Compound & Symmetry & Functional & Result \\
\hline
Ag$_{4}$Au$_{2}$Ga & Cmmm, No. 65 & r2SCAN meta-GGA & reflectance at a wavelength of 450 nm 70 %; reflectance at a wavelength of 550 nm 69 %; reflectance at a wavelength of 633 nm 72 %; reflectance at a wavelength of 650 nm 74 % \\
ScNi2Ga2 & I4/mmm & r2SCAN meta-GGA & wavelength at the reflectance minimum 500 nm; reflectance at the local minimum of the reflection spectrum 41 % \\
Sc2Pd4Sn3 & P-3m1 & r2SCAN meta-GGA & atomic volume 18 Å^3/atom \\
C$_{11}$H$_{11}$Cl$_{2}$N$_{3}$O$_{3}$ & P$\bar{1}$, No. 2 & r²SCAN+rVV10 & electron effective mass at 8° from the a axis 2.9 m_0; electron effective mass at 5° from the b axis 15 m_0 \\